DFT results

Crystal & Symmetry & Case & Functional & Shortest He-Ni interatomic distance [Å] & Shortest He-Si interatomic distance [Å] & Shortest distance from He to any Ni site of the undistorted host lattice [Å] & He jump distance [Å] \\
\hline
Ni$_{2}$Si & No. 62 & interstitial helium diffusion, highest-lying saddle-point configuration for helium migration in the [010] direction, with 3 Ni and 1 Si beside the migrating atom & r2SCAN & 1.75 & 2.07 & 1.37 & 1.25 \\